Simulation summary

| formula | case | functional | q_Bader of the reacting Ge atom at the TS [e] | q_Bader of the reacting H atom at the TS [e] |
|---|---|---|---|---|
| alpha-cristobalite SiO2 (101) surface, single silanol coverage 4.9 /nm² | reaction O-GeH3* + O3 → O-GeH2(OOOH)* (oxidant's insertion; following O-H* + Ge2H6 → O-GeH3* + GeH4; the grafted Ge is bonded to one O of the surface; GeH3 = germyl), lateral cell area of 1.63 nm² | r2SCAN+rVV10 | 1.61 | -0.12 |